First-principles data

rhombohedral PdNi₂In₃ (R3m, No. 160), at 4 GPa / GGA-PBE / a-axis lattice constant 4.210 Å / lattice constant c 21.43 Å / ρ 8.605 g/cm³ / mean NN distance 2.569 Å / average distance from the Ni site to its 8 nearest neighbors 2.614 Å
Nb2AsP (Pc), -1.5% uniaxial strain along [100], other dimensions held / GGA-PBEsol / calculated energy gap 0.00 eV
bismuthinite (bismuth(III) sulfide) (Pnma, No. 62), +2.4% biaxial strain in the (001) plane / PBE+D3(BJ) / total energy per atom referenced to zero strain 6.182 meV/atom / ⟨σ_∥⟩ (tension positive) 1.724 GPa
tetragonal HgZnSiSe₄ (I4̄, No. 82) / GGA-PBE (remark: doubtful) / low-frequency dielectric constant 13.7
trigonal EuSnN₂ (P3m1, No. 156) / GGA-PBEsol (remark: doubtful) / DOS spin polarization near E_F 89.12 %
monoclinic Pt₃Cd₃Sn₂ (Pm, No. 6), -3% biaxial strain in the (001) plane, other dimensions held / GGA-PBEsol / mean NN distance 2.670 Å / minimum first-shell coordination distance d_min of Pt 2.601 Å / distance from Pt to its farthest first-shell neighbor 3.445 Å
orthorhombic MgZrN₂ (Ima2, No. 46) / GGA-PBE / calculated energy gap 0.39 eV
GaAlN2 (Pmc21), -2% uniaxial strain along [010] / HSE / calculated energy gap 4.41 eV